DFT results

We ran r2SCAN meta-GGA on a 2D form of Ga2TeSe (+3% biaxial strain in its plane) (remark: doubtful) and found that its ionization energy is 5.92 eV.